First-principles data

According to DFT (PBEsol), Ca2HfS4 (I4/mmm) has a median of the optical transition energies of 4.005 eV.